compound	case	theory	remark	result
Bi at the Cu(111)/TaN(0001) coincidence interface with Ta-terminated WC-type TaN	one solute atom per 0.66 nm², matched at 4:3 surface cells, rotated by 30°, TaN strained by -0.6% and -0.6%	PBEsol	the same calculation in r2SCAN missed its lab check; an idealized interface, with no sites tried inside the TaN; the conductor would break within itself first	Rice-Wang change in cleavage work per impurity atom (negative when embrittling), impurity left on the Cu side of the cleaved interface -2.51 eV
Cu at the coincidence interface of Ir(111) with N-terminated TiN(111)	one solute atom per 1.02 nm², matched at 16:13 surface cells, rotated by 13.9°, TiN strained by 0.8% and 0.8%	RPBE	the same calculation in r2SCAN missed its lab check; an idealized interface, with no sites tried inside the TiN	solute-induced change in the work of separation per solute atom in the Rice-Wang model, solute on the TiN side after fracture (negative = embrittling) 0.43 eV
Mo at the bcc W Σ9 (114)[11̄0] symmetric tilt GB	one solute atom per 0.85 nm²	RPBE	only its sign in r2SCAN was checked against measurements	effect of solute on work of separation, per solute atom, Rice-Wang (positive = cohesion-enhancing, negative = embrittling), without solute rearrangement to other surface sites -0.08 eV
C at the coincidence interface of Cu(001) with TiN(001)	one solute atom per 0.83 nm², matched at 13:9 surface cells, rotated by 33.7°, TiN strained by 1.5% and 1.5%	r2SCAN	this method missed its lab check; an idealized interface, with no sites tried inside the TiN	solute-induced change in the work of separation per solute atom in the Rice-Wang model, solute on the TiN side after fracture (negative = embrittling) 0.96 eV; segregation-induced change in W_sep per unit area (solute staying on the TiN fracture surface) 0.19 J m-2
S segregated at the Σ5 (310)[001] symmetric tilt grain boundary in fcc Ir	one solute atom per 0.94 nm²	r2SCAN	only its sign was checked against measurements	Rice-Wang ΔW_sep per solute, most favorable free-surface site on either side of the fracture (< 0 embrittling) -3.56 eV; ΔW_sep per unit area with the solute on its preferred fracture surface, at the most stable site -0.61 J m-2
N dopant in an asymmetrical Σ9 [11̄0] (111)/(1̄1̄5) tilt grain boundary of FCC Cu	one solute atom per 1.00 nm²	r2SCAN	only its sign was checked against measurements	effect of solute on work of separation, per solute atom, Rice-Wang (positive = cohesion-enhancing, negative = embrittling), without solute rearrangement to other surface sites -0.16 eV; solute-induced change in work of separation, without solute migration to a more stable surface site -0.03 J m-2
P at the Σ9 (114)[1-10] symmetric tilt grain boundary in bcc Mo	one solute atom per 0.84 nm²	PBEsol	only its sign in r2SCAN was checked against measurements	Rice-Wang ΔW_sep per solute, most favorable free-surface site on either side of the fracture (< 0 embrittling) -0.87 eV
interstitial N at the coincidence interface of RuAl(110) with N-terminated TiN(111)	one solute atom per 1.64 nm², matched at 13:21 surface cells, rotated by 11.3°, TiN strained by 1.7% and -1.2%	PBEsol	the same calculation in r2SCAN missed its lab check; an idealized interface, with no sites tried inside the TiN	solute-induced change in the work of separation per solute atom in the Rice-Wang model, solute on the TiN side after fracture (negative = embrittling) -0.04 eV
interstitial H at the coincidence interface of C54 TiSi2(001) with bcc Ta(110)	one solute atom per 1.18 nm², matched at 6:15 surface cells, rotated by 10.7°, Ta strained by 1.6% and 0.2%, with a the shortest axis and c the longest	RPBE	the same calculation in r2SCAN missed its lab check; an idealized interface, with no sites tried inside the Ta; the conductor would break within itself first	solute-induced change in the work of separation per solute atom in the Rice-Wang model, solute on the TiSi₂ side after fracture (negative = embrittling) 0.08 eV
Cl_Ni at the Σ5 (310)[001] STGB of CsCl-type NiAl	one solute atom per 0.78 nm²	r2SCAN	not checked against measurements; the host has moments that may be an artifact	Rice-Wang ΔW_sep per solute, most favorable free-surface site on either side of the fracture (< 0 embrittling) -4.21 eV; ΔW_sep per unit area with the solute on its preferred fracture surface, at the most stable site -0.87 J m-2; solute segregation energy to the free surface of NiAl, substitutional bulk reference, most favourable site on either fracture surface (negative favours segregation) -6.22 eV
Sb substituting for Si at the Σ11 (113)[1-10] symmetric tilt grain boundary in fluorite NiSi2	one solute atom per 0.72 nm²	r2SCAN	not checked against measurements	effect of solute on work of separation, per solute atom, Rice-Wang (positive = cohesion-enhancing, negative = embrittling), without solute rearrangement to other surface sites -0.74 eV; solute-induced change in work of separation, without solute migration to a more stable surface site -0.16 J m-2; surface segregation energy from a substitutional site in bulk NiSi₂, solute left at its as-cleaved site (negative if bound) -2.44 eV
Cl at the coincidence interface of Rh(111) with Si-terminated 3C-SiC(111)	one solute atom per 0.75 nm², matched at 4:3 surface cells, rotated by 30°, SiC strained by 0.7% and 0.7%	r2SCAN	this method missed its lab check; an idealized interface, with no sites tried inside the SiC; the conductor would break within itself first; includes a transfer of charge that parted faces wouldn't have	solute-induced change in the work of separation per solute atom in the Rice-Wang model, solute on the SiC side after fracture (negative = embrittling) -4.97 eV; segregation-induced change in W_sep per unit area (solute staying on the SiC fracture surface) -1.06 J m-2
substitutional Cu on Si sites at the (114)[11̄0] symmetric tilt grain boundary of C11b-WSi₂	one solute atom per 0.82 nm²	PBEsol	not checked against measurements	Rice-Wang ΔW_sep per solute, most favorable free-surface site on either side of the fracture (< 0 embrittling) 0.77 eV
Ag at the coincidence interface of Mo(001) with TiN(001)	one solute atom per 0.79 nm², matched at 8:9 surface cells, rotated by 45°, TiN strained by -0.7% and -0.7%	RPBE	the same calculation in r2SCAN missed its lab check; an idealized interface, with no sites tried inside the TiN	solute-induced change in the work of separation per solute atom in the Rice-Wang model, solute on the TiN side after fracture (negative = embrittling) 1.30 eV
substitutional W on Ti sites at the (131) twin boundary of C54-TiSi₂	one solute atom per 0.73 nm², with a the shortest axis and c the longest	RPBE	not checked against measurements	Rice-Wang ΔW_sep per solute, most favorable free-surface site on either side of the fracture (< 0 embrittling) -0.11 eV
Mn substituting for Al at the Σ5 (310)[001] symmetric tilt grain boundary in CsCl-type RuAl	one solute atom per 0.84 nm²	PBEsol	not checked against measurements; the host has moments that may be an artifact	effect of solute on work of separation, per solute atom, Rice-Wang (positive = cohesion-enhancing, negative = embrittling), without solute rearrangement to other surface sites 0.42 eV
F at the Σ3 (112)[1-10] symmetric tilt grain boundary in fcc Rh	one solute atom per 0.71 nm²	PBEsol	only its sign in r2SCAN was checked against measurements	effect of solute on work of separation, per solute atom, Rice-Wang (positive = cohesion-enhancing, negative = embrittling), without solute rearrangement to other surface sites -1.71 eV
interstitial H at the coincidence interface of Si-terminated CoSi2(111) with Ru(0001)	one solute atom per 0.86 nm², matched at 7:13 surface cells, rotated by 5.2°, Ru strained by 2% and 2%	PBEsol	the same calculation in r2SCAN missed its lab check; an idealized interface, with no sites tried inside the Ru; the conductor would break within itself first	solute-induced change in the work of separation per solute atom in the Rice-Wang model, solute on the CoSi₂ side after fracture (negative = embrittling) -0.39 eV
Cu substituting for Al at the Σ3 (112)[1-10] symmetric tilt grain boundary in CsCl-type IrAl	one solute atom per 0.88 nm²	PBEsol	not checked against measurements	Rice-Wang ΔW_sep per solute, most favorable free-surface site on either side of the fracture (< 0 embrittling) 0.98 eV
C-segregated Cu(111)/wz-AlN(0001) coincidence interface, Al-terminated	one solute atom per 0.72 nm², matched at 13:9 surface cells, rotated by 13.9°, AlN strained by -2.2% and -2.2%	PBEsol	the same calculation in r2SCAN missed its lab check; an idealized interface, with no sites tried inside the AlN; the conductor would break within itself first; includes a transfer of charge that parted faces wouldn't have	solute-induced change in the work of separation per solute atom in the Rice-Wang model, solute on the AlN side after fracture (negative = embrittling) -1.08 eV
W at the Ru(0001)/Si-terminated 3C-SiC(111) coincidence interface	one solute atom per 0.76 nm², matched at 4:3 surface cells, rotated by 30°, SiC strained by 1.4% and 1.4%	PBEsol	the same calculation in r2SCAN missed its lab check; an idealized interface, with no sites tried inside the SiC; includes a transfer of charge that parted faces wouldn't have	solute-induced change in the work of separation per solute atom in the Rice-Wang model, solute on the SiC side after fracture (negative = embrittling) 3.11 eV
H at the Ru(0001)/Ti(0001) coincidence interface	one solute atom per 1.01 nm², matched at 16:13 surface cells, rotated by 13.9°, Ti strained by 2.2% and 2.2%	RPBE	the same calculation in r2SCAN missed its lab check; an idealized interface, with no sites tried inside the Ti; the conductor would break within itself first	Rice-Wang change in cleavage work per impurity atom (negative when embrittling), impurity left on the Ti side of the cleaved interface -0.43 eV
Ru (hcp) sigma-7 (213̄0)[0001] symmetric tilt boundary containing N	one solute atom per 0.61 nm²	PBEsol	only its sign in r2SCAN was checked against measurements; a lower, rearranged form isn't counted; the host has moments that may be an artifact	effect of solute on work of separation, per solute atom, Rice-Wang (positive = cohesion-enhancing, negative = embrittling), without solute rearrangement to other surface sites -0.50 eV
zinc at the coincidence-lattice interface of copper (111) with the oxygen-terminated (0001) face of α-quartz SiO₂	one solute atom per 0.66 nm², matched at 4:1 surface cells, rotated by 0°, SiO2 strained by 2.8% and 2.8%	RPBE	the same calculation in r2SCAN missed its lab check; an idealized interface, with no sites tried inside the SiO2; the conductor would break within itself first; the bare oxygen-rich face may have a lower form	Rice-Wang change in cleavage work per impurity atom (negative when embrittling), impurity left on the Cu side of the cleaved interface -0.11 eV
O interstitial at the (211) twin boundary of C11b-type MoSi₂	one solute atom per 0.85 nm²	PBEsol	not checked against measurements	Rice-Wang ΔW_sep per solute, most favorable free-surface site on either side of the fracture (< 0 embrittling) -3.00 eV
Mn substitutional for Cu at the θ-CuAl₂ (211) twin boundary	one solute atom per 0.74 nm²	PBEsol	not checked against measurements	Rice-Wang ΔW_sep per solute, most favorable free-surface site on either side of the fracture (< 0 embrittling) -0.14 eV
Al at the coincidence interface of Rh(111) with N-terminated TiN(111)	one solute atom per 1.00 nm², matched at 16:13 surface cells, rotated by 13.9°, TiN strained by -0.4% and -0.4%	PBEsol	the same calculation in r2SCAN missed its lab check; an idealized interface, with no sites tried inside the TiN	solute-induced change in the work of separation per solute atom in the Rice-Wang model, solute on the TiN side after fracture (negative = embrittling) -0.28 eV
H at the Rh(111)/TaN(0001) coincidence interface with Ta-terminated WC-type TaN	one solute atom per 1.00 nm², matched at 16:13 surface cells, rotated by 13.9°, TaN strained by 1.5% and 1.5%	PBEsol	the same calculation in r2SCAN missed its lab check; an idealized interface, with no sites tried inside the TaN; the conductor would break within itself first	solute-induced change in the work of separation per solute atom in the Rice-Wang model, solute on the TaN side after fracture (negative = embrittling) -1.25 eV
O solute at the Ir(111)∥bcc-Ta(110) CSL interface	one solute atom per 0.77 nm², matched at 6:5 surface cells, rotated by 19.5°, Ta strained by 0.8% and -1.3%	r2SCAN	this method missed its lab check; an idealized interface, with no sites tried inside the Ta; the conductor would break within itself first	Rice-Wang change in cleavage work per impurity atom (negative when embrittling), impurity left on the Ta side of the cleaved interface -1.55 eV; ΔW_sep (solute on the Ta fracture surface) -0.32 J m-2
O segregant at the coincidence interface between Ir(111) and β-Si₃N₄(0001)	one solute atom per 1.60 nm², matched at 25:3 surface cells, rotated by 30°, Si3N4 strained by 3.2% and 3.2%	PBEsol	the same calculation in r2SCAN missed its lab check; an idealized interface, with no sites tried inside the Si3N4	Rice-Wang change in cleavage work per impurity atom (negative when embrittling), impurity left on the Ir side of the cleaved interface -0.20 eV
S substituting for Al at the Σ3 (112)[1-10] symmetric tilt grain boundary in CsCl-type RhAl	one solute atom per 0.87 nm²	PBEsol	not checked against measurements	Rice-Wang ΔW_sep per solute, most favorable free-surface site on either side of the fracture (< 0 embrittling) -2.29 eV
Mn at the coincidence interface of Ru(0001) with O-terminated α-quartz SiO2(0001)	one solute atom per 0.82 nm², matched at 13:4 surface cells, rotated by 13.9°, SiO2 strained by -0.9% and -0.9%	RPBE	the same calculation in r2SCAN missed its lab check; an idealized interface, with no sites tried inside the SiO2; the fracture surfaces are metastable; the bare oxygen-rich face may have a lower form	Rice-Wang change in cleavage work per impurity atom (negative when embrittling), impurity left on the Ru side of the cleaved interface 0.46 eV